Computed values

According to r2SCAN on HSE06 geometries, substitutional Al on the Mg site next to substitutional Sc on the Mg site in magnesium monoxide (space group Fm-3m) (charge +1, spin 1/2, about C2v symmetry, nucleus: O with 6 Mg at 2.07 to 2.11 Å, 4.73 Å from the atom with the most spin, mean of 2 alike) (remark: in a test radical the isotropic part was over 25% off the all-electron value) has a ¹⁷O hyperfine coupling (A_xx + A_yy + A_zz)/3 of -10.0 MHz and an anisotropic ¹⁷O hyperfine coupling constant b (A∥ = a + 2b) of -0.18 MHz. According to PBEsol on HSE06 geometries, substitutional Ti on the Hf site in zircon-type hafnium(IV) silicate (charge -1, spin 1/2, about D2d symmetry, nucleus: O with 1 Si at 1.63 Å and 2 Hf at 2.11 to 2.25 Å, 4.35 Å from the atom with the most spin, mean of 8 alike) has a ¹⁷O hyperfine coupling (A_xx + A_yy + A_zz)/3 of -0.68 MHz, an anisotropic ¹⁷O hyperfine coupling constant b (A∥ = a + 2b) of -0.16 MHz and an integrated spin magnetization in the atom's Voronoi volume of 0.001 electrons. According to DD-PBE0 on HSE06 geometries, substitutional La on the Hf site next to substitutional Ta on the Hf site in monoclinic hafnium(IV) oxide (charge -1, spin 1/2, about C1 symmetry, nucleus: O with 1 Hf at 2.01 Å, 1 Ta at 2.02 Å and 1 La at 2.40 Å, 2.02 Å from the atom with the most spin) has a ¹⁷O hyperfine coupling (A_xx + A_yy + A_zz)/3 of 4.51 MHz, an anisotropic ¹⁷O hyperfine coupling constant b (A∥ = a + 2b) of -3.74 MHz, an e²qQ/h for ¹⁷O of -2.16 MHz and an integrated spin magnetization in the atom's Voronoi volume of 0.040 electrons. According to r2SCAN on HSE06 geometries, a substitutional O atom next to a substitutional O atom in diamond (carbon) (charge +1, spin 1/2, about Cs symmetry, nucleus: O with 3 C at 1.50 to 1.53 Å, part of the defect, 2.99 Å from the atom with the most spin) (remark: in a test radical the isotropic part was over 25% off the all-electron value) has a ¹⁷O hyperfine coupling (A_xx + A_yy + A_zz)/3 of -20.3 MHz and an anisotropic ¹⁷O hyperfine coupling constant b (A∥ = a + 2b) of -0.46 MHz.